adsorbed RuO$_2$ on Ru(0001) by rev-vdW-DF2 => zero-point energy change on adsorption 0.04 eV, net Bader charge on the adsorbate -1.21 e, work function change on adsorption (one adsorbate per 1.02 nm²) -0.19 eV, highest harmonic wavenumber of the adsorbate 498 cm-1
SiCl$_3$N(CH$_3$)$_2$ adsorbed on the Si-terminated C54 TiSi$_2$(111) surface by rev-vdW-DF2 => zero-point energy change on adsorption 0.02 eV, net Bader charge on the adsorbate -0.01 e, work function change on adsorption (one adsorbate per 1.36 nm²) -0.32 eV, highest harmonic wavenumber of the adsorbate 3028 cm-1